DFT results

At the r2SCAN+rVV10 level, orthorhombic FeRu₄CoAl₆ (Amm2) (remark: not the ground state; doubtful: it includes the strain energy of another functional's geometry) shows a formation energy of -0.62 eV/atom.
According to DFT (r2SCAN), orthorhombic MnCo₅Ga₆ (Immm) has a magnetic moment of 0.56 μB/atom.
According to DFT (PBEsol), the (110) surface of tetragonal Ti₂CoPd (P4/mmm) (9.9 Å thick layer) has a work function of 4.08 eV.
According to DFT (LDA), Pt replacing Co in monoclinic Ta₂CoSi₂ (C2/m) (site fraction 1/6) has a density of states within about 0.4 eV of the Fermi level of 0.487 states/eV per atom.
At the hybrid DFT (HSE06) level, the (112̄0) surface of trigonal LaGa₂Si₂ (P3̄m1) (12.8 Å thick layer) (remark: doubtful: it includes the strain energy of another functional's geometry) shows a surface energy of 0.92 J/m2.
According to EAM (force field), orthorhombic TaWMo₂ (Imm2) has a shear modulus (Hill average) of 113.3 GPa, a Young's modulus (Hill average) of 296.2 GPa, a Poisson's ratio (Hill average) of 0.307, a longitudinal speed of sound in a polycrystal of 5.349 km/s, a transverse speed of sound in a polycrystal of 2.824 km/s and an elastic Debye temperature of 371.0 K.
At the DFT (r2SCAN) level, orthorhombic Zr₃Pt₃Zn₂Ga (Amm2) shows a density of 11.18 g/cm³, a mean distance to the nearest neighbour of 2.679 Å, a lattice constant a of 3.548 Å, a lattice constant b of 12.41 Å, a lattice constant c of 7.143 Å and a mean distance from Ga to its 4 nearest neighbours of 2.608 Å.
At the hybrid DFT (HSE06) level, Mg2Zn2S3Te (Cm) shows a calculated band gap of 2.20 eV.
According to DFT (r2SCAN), Sn replacing In in tetragonal Mg₆In₂N (P4/mmm) (site fraction 1/8) has a substitution energy of -0.18 eV.
According to CAM-B3LYP, vacancy-ordered double perovskite Rb₂PtCl₆ has a calculated widest gap near the Fermi level of 6.405 eV and a calculated gap between filled and empty levels of 6.405 eV.
At the DFT (r2SCAN) level, tetragonal Ac₄O₄Br₃Cl (I4mm) shows a volume of 23.0 Å³/atom.
At the DFT (r2SCAN) level, Ge substituting for Al in CoAl2S4 (I41/amd) (1 in 8) (remark: not the ground state; doubtful: the moment doesn't fit the electron count, so bands are partly filled on this k-mesh) shows a calculated gap between filled and empty levels of 0.000 eV.
At the PET-OMat-S (machine-learned potential) level, Sc2Hf5ZrN8 (I4/mmm) shows a transverse speed of sound in a polycrystal of 3.841 km/s and an elastic Debye temperature of 558.9 K.
At the MACE-MPA-0+D3(BJ) (machine-learned potential) level, a neutral S vacancy (next to 3 Sb and 3 Sr) in rhombohedral Sr₃Sb₂S₄Te₂ (R3̄m) (33 atoms per supercell, pure elements as reference) shows a formation energy of 2.66 eV.
At the hybrid DFT (HSE06) level, Cr3Si-type Ti₃Pt shows a density of states within about 0.4 eV of the Fermi level of 0.860 states/eV per atom.
At the hybrid DFT (HSE06) level, a neutral Au vacancy in tetragonal SrAuZn₃ (I4mm) (25 atoms per supercell, pure elements as reference) (remark: doubtful: it includes the strain energy of another functional's geometry) shows a formation energy of 1.38 eV.
According to DFT (r2SCAN), Te replacing As (next to 3 Al and 1 In) in monoclinic In₅Al₃As₂Sb₆ (Pm) (site fraction 1/4) has a lattice constant a of 9.088 Å, a lattice constant b of 4.491 Å, a lattice constant c of 12.51 Å, a mean distance from the doped site to its 4 nearest neighbours of 2.847 Å and a change in volume per atom of 2.479 %.
At the optB88-vdW level, the (11-20) surface of AlBAs2 (R3m) (7.3 Å film) shows an electron affinity of 4.37 eV.
At the DFT (LDA) level, trigonal Co₂AuCu₃Sn₆ (P312) shows a density of states within about 0.4 eV of the Fermi level of 0.521 states/eV per atom.
According to TM, tetragonal FeInGaSe₄ (I4̄) (remark: doubtful: it includes the strain energy of another functional's geometry) has an energy of mixing from FeIn2Se4 and FeGa2Se4 in the I-42m structure of -1.440 meV/atom.
According to r2SCAN+D3(BJ)-ATM, the (001) surface of scheelite ScVO₄ (5.3 Å thick layer) has a surface energy of 0.81 J/m2.
At the OFR2 level, Bi replacing Ge in monoclinic Pd₃PtGe₂ (C2/c) (site fraction 1/8) shows a density of states within about 0.4 eV of the Fermi level of 0.292 states/eV per atom.
At the DFT (r2SCAN) level, Mn replacing W in hexagonal WO₃ (P6/mmm) (site fraction 1/6) shows a largest spin moment on one atom of 2.324 μB.
At the HSE12s level, a sheet of SnSe5 (C2/m) (2 layers) shows a calculated smallest direct gap of 1.502 eV.
According to r2SCAN+D3(BJ), CaRu2O6 (P-31m) has a volume of 12.3 Å³/atom.
According to DFT (r2SCAN), the (010) surface of orthorhombic Al₃PAs₂ (Imm2) (17.9 Å thick layer) has a surface energy of 0.87 J/m2.
According to hybrid DFT (HSE06), Ba2Zn2Se3S (Pm) has a volume of 34.7 Å³/atom.
According to DFT (r2SCAN), the (010) surface of orthorhombic Sc₃Cu (Immm) (7.1 Å thick layer) has a surface energy of 1.20 J/m2.
According to DFT (PBEsol), a neutral Al-on-Ta antisite (site 2 of 2) in monoclinic Ta₂MoAlN₂ (P2₁/m) (24 atoms per supercell, pure elements as reference) has a formation energy of 0.20 eV.
At the DFT (r2SCAN) level, the (110) surface of monoclinic NaMnSi₂O₆ (C2/c) (12.6 Å thick layer) shows an ionization potential of 5.66 eV.
According to DFT (r2SCAN), monoclinic La₃Ag₄Sn₂Ge₂ (C2/m) has a shortest distance between two atoms of 2.562 Å.
At the DFT (r2SCAN) level, the (101̄0) surface of rhombohedral Hf₆NO (R3̄) (8.0 Å thick layer) shows a surface energy of 2.27 J/m2.